DFT (PBEsol) predicts that RuIrS4 (space group P21/c, No. 14) has an E_f of -0.6 eV per atom. rVV10 gives a two-dimensional structure of V2Sn3S10 (space group C2/m, No. 12) (1 layer) an E_f of -0.6 eV per atom. PET-MAD-S 1.6 (machine-learned potential) gives ReSeTe (space group F-43m, No. 216) an E_f of -0.3 eV per atom. DFT (PBEsol) predicts that CaPtGa (space group P-6m2, No. 187) has an E_f of -0.8 eV per atom. DFT (r2SCAN) predicts that TaV3Cu2 (space group Amm2, No. 38) has an E_f of 0.1 eV per atom. r²SCAN+D3(BJ) gives BiScTe3 (space group R3m, No. 160) an E_f of -0.4 eV per atom. hybrid DFT (HSE06) predicts that Hf5Ru4Co (space group P4/mmm, No. 123) (remark: doubtful: it includes the strain energy of another functional's geometry) has an E_f of -0.8 eV per atom. SCAN+rVV10 predicts that WMo3S3Te5 (space group Pm, No. 6) (remark: doubtful: it includes the strain energy of another functional's geometry) has an E_f of -0.5 eV per atom.